First-principles data

HSE06+D3(BJ) gives the (11-20) surface of Ga3AlAs4 (space group P3m1) (6.0 Å film) a calculated E_g^dir of 1.510 eV. Measurements on Ga0.75Al0.25As (alloy, F-43m) find a band gap of 1.81 eV (film, 300 K, direct, reflectivity).
HSE06@PBE predicts that the (110) surface of chalcopyrite ZnSnP2 (space group I-42d) (6.0 Å film) has a calculated E_g^dir of 1.021 eV. Measurements on ZnSnP2 (chalcopyrite, I-42d) find a band gap of 1.45 eV (300 K, direct, undoped).
GGA-PBE predicts that a sheet of Sn2Ge6S3Se5 (space group Pm) (2 layers) has a calculated E_g^dir of 0.959 eV.
HSE06@PBE gives the (11-20) surface of CdZnSeTe (space group R3m) (4.3 Å film) a calculated E_g^dir of 2.874 eV.